Simulation summary

GGA-PBEsol gives monoclinic BaGeAs2O8 (space group C2/m, No. 12) ((001) in-plane biaxial strain of -1%) an elastic strain energy of 1.570 meV/atom and a mean biaxial stress (tension positive) of -1.827 GPa.

r2SCAN meta-GGA gives monoclinic Zn2HgCdSe4 (space group Cm, No. 8) (-1% uniaxial deformation along [100]) an elastic strain energy of 0.445 meV/atom and a tension-positive uniaxial stress of -0.553 GPa.

PET-OMat-S+D3(BJ) (machine-learned potential) predicts that PdO2 (space group P63mc) (+0.5% biaxial strain in the (0001) plane) has an elastic strain energy of 0.608 meV/atom and a mean biaxial stress (tension positive) of 1.685 GPa.

PET-OMat-S (machine-learned potential) gives tetragonal RuNb5 (space group P4/mmm, No. 123) (+1.6% uniaxial deformation along [100]) an elastic strain energy of 2.306 meV/atom and a tension-positive uniaxial stress of 2.617 GPa.

GGA-PBEsol predicts that monoclinic In4AsPSb2 (space group Cm, No. 8) (+2.4% shear deformation between [010] and [100]) has an elastic strain energy of 1.001 meV/atom and a tangential stress of 0.440 GPa.

r2SCAN meta-GGA gives trigonal SnCdMgS3 (space group P3m1, No. 156) ((11-20) in-plane biaxial strain of -0.5%) an elastic strain energy of 0.405 meV/atom and a mean biaxial stress (tension positive) of -0.629 GPa.

PET-OMat-S (machine-learned potential) gives tetragonal ThHfCl8 (space group I-4m2, No. 119) ((110) in-plane biaxial strain of +0.5%) an elastic strain energy of 0.191 meV/atom and a mean biaxial stress (tension positive) of 0.229 GPa.

PET-OMAD-S (machine-learned potential) predicts that B2 VRu (space group Pm-3m) (+4.5% uniaxial strain along [111], other dimensions held) has an elastic strain energy of 28.25 meV/atom and a tension-positive uniaxial stress of 14.56 GPa.

r2SCAN meta-GGA predicts that monoclinic Cd2Mg2STe3 (space group Cm, No. 8) (under biaxial strain of -3.6% in the (001) plane, other dimensions fixed) has an elastic strain energy of 26.34 meV/atom and a mean biaxial stress (tension positive) of -3.988 GPa.

PET-OMAD-S (machine-learned potential) gives trigonal AlSiCN (space group P3m1, No. 156) (-2.4% uniaxial deformation along [11-20]) an elastic strain energy of 7.457 meV/atom and a tension-positive uniaxial stress of -9.477 GPa.

r2SCAN+rVV10 gives trigonal PtHf3S3Se5 (space group P3m1, No. 156) ((0001) in-plane biaxial strain of -2%) an elastic strain energy of 10.24 meV/atom and a mean biaxial stress (tension positive) of -3.630 GPa.

PET-OMat-S (machine-learned potential) gives rhombohedral SnCdAsSb (space group R3m, No. 160) (+4.5% uniaxial deformation along [0001], cell otherwise fixed) an elastic strain energy of 10.70 meV/atom and a tension-positive uniaxial stress of 2.087 GPa.